Computed values

rev-vdW-DF2 predicts that N(CH$_{3}$)$_{2}$-precovered Mo(110) (2.7 N(CH$_{3}$)$_{2}$ per nm²) with adsorbed N$_{2}$H$_{4}$ (cell cross-section 1.12 nm^2) has a shortest bond from adsorbate N to surface Mo of 2.29 Å, a N-H bond length within the adsorbate of 1.03 Å and a N-N bond length within the adsorbate of 1.46 Å.